Simulation summary

Q: What does AMSET without the carriers' screening of phonons (r2SCAN's bands fitted to HSE06's, with spin-orbit coupling) give for monoclinic Cs<sub>2</sub>NaNiPd<sub>2</sub>RhTe<sub>6</sub> (C2/m) (temperature: 300, bands: hse06, carriers: holes, doping: 19)?
A: The AMSET-calculated hole mobility μ<sub>h</sub> at 300 K is 28 cm² V⁻¹ s⁻¹, the AMSET hole mobility along the second-best axis at 300 K is 25 cm² V⁻¹ s⁻¹, the fraction of hole scattering due to polar phonons in the pure crystal at 300 K is 85 %, the 1/τ<sub>POP</sub> (holes, pure crystal, 300 K) is 60.0 per ps, the hole drift mobility μ computed using AMSET at a carrier density of 10¹⁹ cm⁻³ and 300 K is 20 cm² V⁻¹ s⁻¹ and the AMSET electrical conductivity at 300 K for a hole concentration of 10¹⁹ cm⁻³ is 32 S/cm.